Calculated properties

Formula  Symmetry  Case  Method  Result  experiment
HfSn2PtSe8  P2/m  -  r2SCAN+D3(BJ)  calculated lowest direct bandgap 0.707 eV  -
As2S5  C2/m  -  HSE06+D3(BJ)  calculated lowest direct bandgap 2.154 eV  -
Cd5HgS3TeSe2  Cm  -2.4% biaxial strain in the (001) plane  r2SCAN+D3(BJ)  calculated lowest direct bandgap 0.535 eV  -
PbHg2Zn2Se5  R3m  -  M06  calculated lowest direct bandgap 1.283 eV  -
Xe  Im-3m  -  PBEsol+D3(BJ)-ATM  calculated lowest direct bandgap 6.083 eV  Xe (solid, Fm-3m): band gap 9.3 eV (55 K)
C5H12N2S  P21/c  at 2 GPa  HSE06+D3(BJ)  calculated lowest direct bandgap 5.202 eV; directional harmonic mean hole mass ⟨1/mh*⟩⁻¹ 3.161 mₑ  -
CH8N4O4Te  P-1  -1% biaxial strain in the (100) plane  r2SCAN+rVV10  calculated lowest direct bandgap 3.362 eV  -
Al5GaN5As  P1  +1.2% biaxial strain in the (001) plane  DD-PBE0  calculated lowest direct bandgap 2.114 eV  -